Calculated properties

rev-vdW-DF2 predicts that ordered W₀.₂₅Mo₀.₇₅Te₂ (space group Imm2, #44) (+1.5% shear deformation between [001] and [010]) (remark: doubtful: the k-points may have missed a band edge, or a crossing of bands) has a me* of 0.48 m₀.